Formula	Space group	System	Method	Remark	Result
TiWPt6	P-6m2	-	PBEsol+DMFT	-	largest long-lived d-shell local moment in the paramagnetic state 0.084 Bohr magnetons; highest instantaneous on-site magnetic moment of the d electrons 1.563 Bohr magnetons; m*/m_band 1.033
C₃Si₂Ti	P3m1, #156	-	PBEsol+DMFT	-	largest long-lived d-shell local moment in the paramagnetic state 0.023 Bohr magnetons; highest instantaneous on-site magnetic moment of the d electrons 1.464 Bohr magnetons
GeIr₂Ni₂Si	P4mm, #99	-	PBEsol+DMFT	-	largest long-lived d-shell local moment in the paramagnetic state 0.100 Bohr magnetons; highest instantaneous on-site magnetic moment of the d electrons 0.989 Bohr magnetons; m*/m_band 1.165
AlRh₂Zn	P4/mmm, #123	-	PBEsol+DMFT	-	largest long-lived d-shell local moment in the paramagnetic state 0.042 Bohr magnetons; highest instantaneous on-site magnetic moment of the d electrons 1.093 Bohr magnetons; m*/m_band 1.103
Ba₂RuS₆Sr	R3̄, #148	-	PBEsol+DMFT	not the ground state	largest long-lived d-shell local moment in the paramagnetic state 1.362 Bohr magnetons; highest instantaneous on-site magnetic moment of the d electrons 1.986 Bohr magnetons
HfTi₂	P6̄m2, #187	-	PBEsol+DMFT	-	largest long-lived d-shell local moment in the paramagnetic state 0.185 Bohr magnetons; highest instantaneous on-site magnetic moment of the d electrons 1.677 Bohr magnetons; m*/m_band 1.167
Zr3NbC4	Cmmm	-	PBEsol+DMFT	-	largest long-lived d-shell local moment in the paramagnetic state 0.000 Bohr magnetons; highest instantaneous on-site magnetic moment of the d electrons 1.639 Bohr magnetons; m*/m_band 1.016
paramontroseite O₂V	Pnma, #62	biaxial ε_∥ = +2%, (001) plane	PBEsol+DMFT	-	largest long-lived d-shell local moment in the paramagnetic state 0.753 Bohr magnetons; highest instantaneous on-site magnetic moment of the d electrons 1.584 Bohr magnetons; m*/m_band 2.250
CuNb₂OS₅	P1, #1	under uniaxial strain of +3% in the [010] direction	PBEsol+DMFT	-	largest long-lived d-shell local moment in the paramagnetic state 0.060 Bohr magnetons; highest instantaneous on-site magnetic moment of the d electrons 1.619 Bohr magnetons; m*/m_band 1.024
PdCo8	I4/mmm	+1% biaxial strain in the (001) plane	PBEsol+DMFT	-	largest long-lived d-shell local moment in the paramagnetic state 1.020 Bohr magnetons; highest instantaneous on-site magnetic moment of the d electrons 1.697 Bohr magnetons; m*/m_band 2.749
Cd₂Fe₃Si	R3̄m, #166	-	PBEsol+DMFT	-	largest long-lived d-shell local moment in the paramagnetic state 1.884 Bohr magnetons; highest instantaneous on-site magnetic moment of the d electrons 2.330 Bohr magnetons; m*/m_band 5.099
Fe₂GeMn₄Si	P4̄m2, #115	pressure: 4 GPa	PBEsol+DMFT	-	largest long-lived d-shell local moment in the paramagnetic state 2.623 Bohr magnetons; highest instantaneous on-site magnetic moment of the d electrons 2.988 Bohr magnetons